We ran HISS on a V_O–F complex near the m-HfO2(001)/a-SiO2 interface (m-HfO2 side of interface 2, defect-interface separation 0.8 Å) (remark: one site in one model; not checked against measurements) and found that its binding energy with respect to atomic F (positive = exothermic binding), q = +1 → +1 is 7.33 eV and its binding energy with respect to atomic F (positive = exothermic binding), q = 0 → 0 is 6.40 eV.

We ran HSE06 on O vacancy with added F near the amorphous La2O3/amorphous SiO2 interface (3.1 Å into the a-La2O3 from interface 1) (remark: one site in one model; not checked against measurements) and found that its binding energy with respect to atomic F (positive = exothermic binding), q = +1 → +1 is 6.98 eV and its binding energy with respect to atomic F (positive = exothermic binding), q = 0 → 0 is 6.98 eV.